First-principles data

Within r2SCAN with spin-orbit coupling in second variation, FePdPt (P4mm) is found to have an orbital moment of the most magnetic atom in r2SCAN of 0.057 μB.